[r²SCAN] Pt5Sn (C2/m): DOS at EF with SOC = 0.75 per eV per atom